Relaxed structures from a DFT study of Nb on Mg's site in MgO (Fm-3m)

They can include metastable forms and reference structures, such as a clean host or a free molecule. Learned potentials proposed many of the starting structures, and made any amorphous part.

A periodic cell (Mg79NbO80, charge +2, net moment 1 μB), relaxed in HSE06:
160
Lattice="4.2038 8.4076 -8.4076 8.4076 8.4076 4.2038 8.4076 -8.4076 4.2038" pbc="T T T"
O 6.292 6.317 -6.32
Mg 6.356 8.408 -6.256
Mg 4.204 6.256 -6.231
O 8.403 2.096 -4.206
Mg 10.435 2.151 -4.206
O 2.102 4.204 -4.205
Mg 4.204 4.194 -4.192
O 6.301 4.207 -4.208
Mg 8.395 4.214 -4.205
O 10.524 4.193 -4.206
O 4.203 6.311 -4.2
Mg 6.312 6.302 -4.192
O 8.407 6.305 -4.209
Mg 10.51 6.314 -4.205
O 6.3 8.408 -4.205
Mg 8.419 8.408 -4.197
O 10.509 8.408 -4.207
O 8.407 10.51 -4.209
Mg 10.51 10.501 -4.205
O 10.524 12.622 -4.206
Mg 6.306 0 -2.103
O 8.409 0 -2.109
Mg 10.46 0 -2.053
O 12.611 0 -2.119
O 2.089 2.091 -2.089
Mg 4.217 2.105 -2.108
O 6.306 2.102 -2.103
Mg 8.395 2.105 -2.097
O 10.524 2.091 -2.117
O 14.7 2.091 -2.117
O 4.201 4.201 -2.097
Mg 6.306 4.204 -2.103
O 8.411 4.201 -2.108
Mg 10.505 4.212 -2.1
O 12.61 4.193 -2.116
Mg 14.717 4.212 -2.098
O 6.306 6.306 -2.103
Mg 8.409 6.304 -2.11
O 10.511 6.303 -2.106
Mg 12.612 6.314 -2.102
O 14.71 6.303 -2.103
Mg 6.306 8.408 -2.103
O 8.408 8.408 -2.11
Mg 10.515 8.408 -2.111
O 12.61 8.408 -2.102
Mg 14.706 8.408 -2.108
O 16.815 8.408 -2.097
Mg 8.409 10.512 -2.11
O 10.511 10.512 -2.106
Mg 12.612 10.501 -2.102
O 14.71 10.512 -2.103
Mg 10.505 12.603 -2.1
O 12.61 12.622 -2.116
Mg 14.717 12.603 -2.098
Mg 12.611 2.151 -2.027
Mg 6.314 -2.104 0
O 8.413 -2.103 -0.002
Mg 10.502 -2.105 0.013
Nb 0.001 0 -0.001
O 2.086 0 0
Mg 4.252 0 0.001
O 6.313 0 -0.001
Mg 8.4 0 0.01
O 10.515 0 0
Mg 12.61 0 0.046
O 4.209 2.096 0.001
Mg 6.314 2.104 0
O 8.413 2.103 -0.002
Mg 10.502 2.105 0.013
O 12.61 2.096 0.004
Mg 14.719 2.105 0.012
Mg 2.178 2.151 0
Mg 4.217 4.214 -0.001
O 6.312 4.207 0.002
Mg 8.409 4.194 -0.014
O 10.51 4.204 -0.001
Mg 12.611 4.214 0.012
O 14.708 4.201 -0.004
Mg 16.803 4.194 -0.001
Mg 6.301 6.302 -0.014
O 8.41 6.311 -0.006
Mg 10.518 6.303 -0.015
O 12.608 6.305 0
Mg 14.706 6.304 -0.002
O 16.811 6.312 -0.003
Mg 18.842 6.256 -0.002
Mg 8.41 8.408 -0.048
O 10.505 8.408 -0.002
Mg 12.62 8.408 -0.012
O 14.707 8.408 -0.001
Mg 16.768 8.408 -0.003
O 18.934 8.408 -0.002
Mg 10.518 10.513 -0.015
O 12.608 10.51 0
Mg 14.706 10.512 -0.002
Mg 8.409 6.256 2.025
O 4.204 -4.204 2.101
Mg 6.303 -4.195 2.096
O 8.41 -4.214 2.114
Mg 10.515 -4.195 2.098
Mg 4.218 -2.105 2.108
O 6.31 -2.104 2.101
Mg 8.408 -2.094 2.1
O 10.509 -2.104 2.104
Mg 12.611 -2.104 2.108
O 4.205 0 2.095
Mg 6.314 0 2.106
O 8.41 0 2.1
Mg 10.505 0 2.109
O 12.612 0 2.108
Mg 4.218 2.105 2.108
O 6.31 2.104 2.101
Mg 8.408 2.094 2.1
O 10.509 2.104 2.104
Mg 12.611 2.104 2.108
O 14.714 2.102 2.101
O 4.204 4.204 2.101
Mg 6.303 4.195 2.096
O 8.41 4.214 2.114
Mg 10.515 4.195 2.098
O 12.609 4.207 2.106
Mg 14.714 4.204 2.101
O 16.819 4.207 2.095
O 6.321 6.317 2.115
O 10.496 6.317 2.115
Mg 12.625 6.302 2.095
O 14.714 6.306 2.101
Mg 16.803 6.302 2.106
O 18.931 6.317 2.087
O 8.409 8.408 2.117
Mg 10.56 8.408 2.051
O 12.611 8.408 2.107
O 8.408 -6.411 4.203
O 10.496 -4.214 4.204
Mg 8.408 -4.146 4.203
O 8.408 -2.097 4.203
Mg 10.511 -2.094 4.203
O 12.613 -2.103 4.207
Mg 8.408 0 4.203
O 10.511 0 4.205
Mg 12.601 0 4.195
O 14.72 0 4.203
O 8.408 2.097 4.203
Mg 10.511 2.094 4.203
O 12.613 2.103 4.207
Mg 14.708 2.105 4.19
O 16.817 2.096 4.198
Mg 8.408 4.146 4.203
O 10.496 4.214 4.204
Mg 12.625 4.194 4.203
O 14.719 4.201 4.206
Mg 16.816 4.214 4.19
Mg 10.585 6.256 4.204
O 12.617 6.312 4.204
O 8.408 6.411 4.203
Mg 16.816 2.151 6.229
Mg 12.598 -2.105 6.297
Mg 14.664 0 6.254
Mg 12.598 2.105 6.297
O 14.728 2.091 6.318

A periodic cell (Mg79NbO80, charge +1, net moment 2 μB), relaxed in HSE06:
160
Lattice="4.2038 8.4076 -8.4076 8.4076 8.4076 4.2038 8.4076 -8.4076 4.2038" pbc="T T T"
Mg 4.208 6.302 -6.306
O 6.307 6.305 -6.308
Mg 8.402 6.304 -6.3
Mg 6.298 8.407 -6.3
Mg 8.402 10.51 -6.3
O 8.401 2.096 -4.199
Mg 10.52 2.104 -4.206
O 2.102 4.204 -4.205
Mg 4.2 4.21 -4.206
O 6.307 4.204 -4.202
Mg 8.413 4.211 -4.205
O 10.509 4.204 -4.203
O 4.207 6.304 -4.204
Mg 6.306 6.31 -4.205
O 8.408 6.306 -4.204
Mg 10.509 6.304 -4.201
O 6.306 8.407 -4.205
Mg 8.403 8.407 -4.201
O 10.509 8.407 -4.203
O 8.408 10.509 -4.204
Mg 10.509 10.51 -4.201
O 10.509 12.611 -4.203
Nb 6.306 0 -2.103
O 8.485 0 -2.102
Mg 10.545 0 -2.101
O 12.616 0 -2.101
O 2.091 2.107 -2.104
Mg 4.158 2.127 -2.103
O 6.306 2.11 -2.103
Mg 8.453 2.127 -2.102
O 10.52 2.107 -2.102
Mg 12.616 2.105 -2.102
O 14.715 2.102 -2.104
O 4.205 4.203 -2.103
Mg 6.306 4.232 -2.103
O 8.406 4.203 -2.103
Mg 10.517 4.21 -2.103
O 12.616 4.208 -2.101
Mg 14.713 4.196 -2.112
O 6.306 6.307 -2.103
Mg 8.408 6.309 -2.103
O 10.51 6.306 -2.102
Mg 12.607 6.304 -2.11
O 14.715 6.308 -2.104
Mg 6.306 8.407 -2.103
O 8.406 8.407 -2.105
Mg 10.501 8.407 -2.109
O 12.614 8.407 -2.102
Mg 14.715 8.407 -2.131
Mg 8.408 10.506 -2.103
O 10.51 10.509 -2.102
Mg 12.607 10.51 -2.11
O 14.715 10.506 -2.104
Mg 10.517 12.605 -2.103
O 12.616 12.607 -2.101
Mg 14.713 12.619 -2.112
Mg 6.305 -2.151 0.048
O 8.4 -2.096 -0.007
Mg 10.52 -2.105 0.003
Mg 0 0 -0.001
O 2.092 0 0.002
Mg 4.158 0 0.024
O 6.305 0 0.007
Mg 8.452 0 0.024
O 10.52 0 0.004
Mg 12.617 0 0.004
Mg 2.092 2.105 0
O 4.21 2.096 -0.007
O 8.4 2.095 -0.007
Mg 10.52 2.104 0.003
O 12.614 2.103 0
Mg 14.713 2.097 -0.001
Mg 6.305 2.15 0.048
Mg 4.199 4.211 0
O 6.304 4.204 -0.003
Mg 8.411 4.21 0.001
O 10.509 4.204 -0.001
Mg 12.608 4.197 -0.003
O 14.714 4.203 0.001
Mg 16.82 4.196 -0.002
Mg 6.306 6.31 -0.001
O 8.404 6.304 -0.002
Mg 10.499 6.303 -0.005
O 12.619 6.312 0.005
Mg 14.714 6.257 -0.049
O 16.808 6.311 0.005
Mg 18.927 6.303 -0.002
Mg 8.402 8.407 -0.006
O 10.499 8.407 -0.006
Mg 12.566 8.407 -0.026
O 14.714 8.408 -0.009
Mg 16.861 8.407 -0.026
O 18.927 8.407 -0.004
Mg 10.499 10.512 -0.005
O 12.619 10.503 0.005
Mg 14.714 10.558 -0.05
O 4.204 -4.204 2.101
Mg 6.305 -4.212 2.11
O 8.403 -4.2 2.099
Mg 10.501 -4.198 2.101
O 6.304 -2.099 2.102
Mg 8.412 -2.103 2.108
O 10.508 -2.102 2.1
Mg 12.611 -2.098 2.101
O 4.205 0 2.1
Mg 6.304 0 2.129
O 8.405 0 2.1
Mg 10.518 0 2.107
O 12.613 0 2.103
O 6.304 2.099 2.102
Mg 8.412 2.103 2.108
O 10.508 2.101 2.1
Mg 12.611 2.098 2.101
O 14.713 2.1 2.101
O 4.204 4.204 2.101
Mg 6.305 4.212 2.11
O 8.403 4.199 2.099
Mg 10.501 4.197 2.101
O 12.612 4.204 2.101
Mg 14.713 4.175 2.101
O 16.814 4.204 2.101
O 6.304 6.305 2.102
Mg 8.403 6.302 2.1
O 10.498 6.3 2.1
Mg 12.566 6.28 2.1
O 14.713 6.298 2.101
Mg 16.86 6.28 2.101
O 18.928 6.3 2.102
O 8.403 8.407 2.099
Mg 10.474 8.407 2.099
O 12.534 8.407 2.101
O 8.407 -6.303 4.203
Mg 8.407 -4.203 4.203
O 10.51 -4.204 4.201
O 8.407 -2.101 4.203
Mg 10.51 -2.103 4.199
O 12.611 -2.102 4.202
Mg 8.407 0 4.203
O 10.51 0 4.201
Mg 12.616 0 4.199
O 14.713 0 4.203
O 8.407 2.1 4.203
Mg 10.51 2.103 4.199
O 12.611 2.102 4.202
Mg 14.713 2.097 4.203
O 16.812 2.103 4.202
Mg 8.407 4.202 4.203
O 10.51 4.203 4.201
Mg 12.606 4.197 4.203
O 14.712 4.203 4.2
Mg 16.819 4.197 4.204
O 8.407 6.303 4.203
Mg 10.499 6.303 4.204
O 12.618 6.311 4.197
Mg 12.617 -2.103 6.298
O 12.61 0 6.306
Mg 14.721 0 6.298
Mg 12.617 2.103 6.298
O 14.711 2.102 6.306
Mg 16.81 2.105 6.304
